DFT results

When tetragonal InPt$_{2}$Ti$_{2}$ (space group P4$_{2}$/mnm) is calculated with r²SCAN, the mean Ti Bader volume is 10.0 Å3, the mean Pt Bader volume is 22.8 Å3 and the mean In Bader volume is 20.0 Å3.

We ran r²SCAN on monoclinic ordered ZrGe$_{0.75}$Si$_{0.25}$ (space group Pm) and found that its mean Zr Bader volume is 15.4 Å3, its mean Ge Bader volume is 21.8 Å3 and its mean Si Bader volume is 21.0 Å3.

We ran r²SCAN on hexagonal Ag$_{6}$La$_{2}$Pd$_{3}$ (space group P-62m) and found that its mean La Bader volume is 22.8 Å3, its mean Pd Bader volume is 23.0 Å3 and its mean Ag Bader volume is 19.4 Å3.

When FeMoO4F (space group C2/c) is calculated with r2SCAN+U, the mean Fe Bader volume is 7.4 Å3, the mean Mo Bader volume is 11.0 Å3, the mean O Bader volume is 16.7 Å3 and the mean F Bader volume is 15.2 Å3.